{"formula": "melt-quenched amorphous InGaZnO4 (quench rate 270 K/ps)", "case": "O atom (neighbours Ga at 1.86 Å (which has 4 O), In at 2.12 Å (5 O), In at 2.13 Å (3 O); 2.79 Å from the defect) at an O vacancy holding one H (charge 0; as H on metal; the missing O was bonded to 2 In, 1 Ga and 1 Zn; nearest metals Ga at 1.8 Å, Zn at 1.8 Å, In at 2.3 Å, In at 3.5 Å and In at 3.6 Å)", "xc": "r2SCAN", "remark": "not checked against measurements; a learned potential made the glass; this form is never the stable one in HSE06", "¹⁷O isotropic hyperfine coupling constant [MHz]": -35.4, "smallest-magnitude principal value of the ¹⁷O hyperfine tensor [MHz]": -25.3, "intermediate-magnitude principal value of the ¹⁷O hyperfine tensor [MHz]": -25.8, "oxygen-17 principal hyperfine parameter A of largest magnitude [MHz]": -55.2}